{"compound": "bare TiN(100)", "system": "reaction Ru(EtCp)2 → C14H17Ru* + H* (by C-H scission, on the surface's metal atoms; Ru(EtCp)2 = bis(ethylcyclopentadienyl)ruthenium), 1.16 nm² cell", "method": "optB88-vdW//r²SCAN+rVV10", "remark": "not checked against measurements", "reaction energy from the separated reactants to the adsorbed products, with the surface annealed [eV]": -0.58}
{"compound": "formation of cyclo[CH2CH2CH2CHCH2CH2CHCH]* and H* from cyclo[CH2CH2CH2CH2CH2CH2CHCH]* on the Ir(111) facet", "method": "r²SCAN+rVV10//rev-vdW-DF2", "remark": "not checked against measurements", "reaction energy with each species adsorbed separately [eV]": -0.16}
{"compound": "methylated a-SiO2 (SiOCH model) with 2.8 Si-CH3 and 1.4 OH per nm²", "system": "reaction [C10H22Si]H* + RuO4 → [C10H22Si]ORuO2(OH)* at a full inhibitor layer of (dimethylamino)dimethyl(octyl)silane (bound by SiMe2(nOct)(NMe2) + H* → SiC10H23* + C2H7N; 0.7 per nm²), A = 1.45 nm² per cell", "method": "HSE06-D3(BJ)//r²SCAN+rVV10", "remark": "not checked against measurements; one patch of a glass that a learned potential made; the slab may have a lower form", "ΔE_rxn (separated reactants → adsorbed products) [eV]": -1.68}
{"compound": "amorphous Si3N4 with 4.3 F and 4.3 NH per nm²", "system": "etch step (*N)2SiF2 + H2O(g) → (*N)SiF2(OH) + *NH (H2O breaking the Si-N back bond; once the site has reacted with 1 HF), at a site where one Si atom starts bonded to F at 1.58, F at 1.58, N at 1.73, N at 1.74 Å, 1.16 nm² cell", "method": "HSE06-D3(BJ)//r²SCAN+rVV10", "remark": "not checked against measurements; its edge-sharing tetrahedra may be unusually reactive; one patch of a glass that a learned potential made; one site of one small amorphous model; the surface is metastable, as it has a lower form", "reaction energy with the separated reactants as the zero of energy [eV]": -0.64}